Compound & Symmetry & System & Theory & Remark & Result \\
\hline
ordinary Hf–O bond in the vicinity of the interface of amorphous HfO$_2$ on amorphous In$_2$O$_3$ & - & 2.0 Å into the amorphous HfO2 from interface 1, total charge 0, reaction: among the atoms of Hf-O + HF, a step that breaks O-H and forms O-H & HSE06 + transition-state theory with a kT/h prefactor & one path at one site in one model; a more direct path may be much lower; an end point may not be fully relaxed; more than one step, with one saddle converged; not checked against measurements & log10(k$_f$/s⁻¹) with zero-point energy correction at 125 °C 4.8; log10(k$_f$/s⁻¹) with zero-point energy correction at 400 °C 8.3; base-10 logarithm of the reverse rate constant (s⁻¹) including zero-point energy at 125 °C 10.9; base-10 logarithm of the reverse rate constant (s⁻¹) including zero-point energy at 400 °C 12.0 \\
am-In$_2$O$_3$ & - & In atom (bonded to 6 O; to 5 O without the defect; 3.65 Å from the defect) at an O vacancy holding two H (charge 0; as two H on metals; the missing O was bonded to 4 In; nearest metals In at 1.8 Å, In at 2.4 Å, In at 2.5 Å, In at 3.1 Å and In at 3.7 Å) & DFT (r2SCAN) & such values missed their lab check, which had only other elements; a learned potential made the glass & C_Q (e²qQ/h) of ¹¹⁵In -307 MHz; quadrupolar asymmetry parameter η$_Q$ 0.42 \\
H interstitial in amorphous In-Ga-O (In:Ga = 2:1) & - & - & HISS & a learned potential made the glass; not checked against measurements; in r2SCAN it would probably ionise first at some sites & standard deviation of the minimum single-jump activation energy across sites (H hopping among metals, charge -1) 0.38 eV \\
the gas-phase dissociative electron attachment e⁻ + Ni(C2Me2)(CO)3 → Ni(C2Me2)(CO)2⁻ + CO & - & C2Me2: 2-butyne & r²SCAN-D4//ωB97X-D3(BJ) & not checked against measurements; the double hybrid and the other functionals disagree & thermodynamic energy threshold E$_{thr}$ at 0 K 0.38 eV \\
gaseous Pt(CO)⁺ & - & doublet, cation of: carbonylplatinum & ωB97X-D3(BJ) & - & zero point energy (ZPE) 0.218 eV \\
electron-induced loss of a singly charged bromine cation from gas-phase MnOBr leaving neutral MnO and 2 free electrons & - & - & r²SCAN-D4//ωB97X-D3(BJ) & not checked against measurements & thermodynamic energy threshold E$_{thr}$ at 0 K 14.76 eV \\
gas-phase dissociative electron attachment e⁻ + MoCp2Me2 → MoCpMe2⁻ + Cp & - & - & PBE0-D3(BJ)//ωB97X-D3(BJ) & not checked against measurements; a ground state's spin is unsure & thermodynamic energy threshold E$_{thr}$ at 0 K 2.86 eV \\
scission of SiHCl$_2$* into SiHCl* and Cl* on the (011) face of IrSi terminated by Si (axes b < a < c) & - & - & harmonic transition-state theory on r²SCAN+rVV10//rev-vdW-DF2 & the same calculation in rev-vdW-DF2 missed its lab check on barriers & log10(k$_f$/s⁻¹) at 200 °C 11.5; log10(k$_f$/s⁻¹) at 300 °C 11.7; log10(k$_f$/s⁻¹) at 400 °C 11.9; 300 °C reverse rate constant per site at unit coverages, log10(k/s⁻¹) 7.8 \\
w-AlN & - & C incorporated on the N sublattice (C$_\text{N}$), charge +1, spin 1, about C1 symmetry & r²SCAN on HSE06 geometries & such values missed their lab check; not corrected for spin contamination; values under 150 MHz may be the supercell's & axial ZFS D$_{SS}$ from the spin-spin interaction alone 14954 MHz; spin-spin ZFS parameter abs(E$_{SS}$) 70 MHz \\
quartz (SiO$_2$) & P3$_2$21 & Be incorporated on the Si sublattice (Be$_\text{Si}$), in its lowest form at each charge & HSEsol & the spin is unsure; depends on the cell's size; not checked against measurements & pressure derivative of the (0/-1) level position above the valence-band maximum -33 meV/GPa; pressure coefficient of E$_C$ − ε(0/-1) 137 meV/GPa \\
bond scission in a free SnH(SiH$_3$) molecule to form SnH and SiH$_3$ & - & - & r²SCAN-D4//ωB97X-D3(BJ) & not checked against measurements & D_0 2.05 eV \\
hydroxylated hexagonal La$_2$O$_3$(0001) surface with 10.0 OH/nm² & - & reaction O-H* + Hf(NEtMe)4 → O-Hf(NEtMe)3* + HNEtMe (first ligand exchange), 1.20 nm² cell & transition-state theory on r²SCAN+rVV10 & this method missed its lab check on barriers; crowded by its periodic images & log10 of the rate constant in s⁻¹ from the adsorbed state at 100 °C 10.3; log10 of the rate constant in s⁻¹ from the adsorbed state at 200 °C 10.8; log10 of the rate constant in s⁻¹ from the adsorbed state at 300 °C 11.2; log10 of the rate constant in s⁻¹ from the adsorbed state at 400 °C 11.4 \\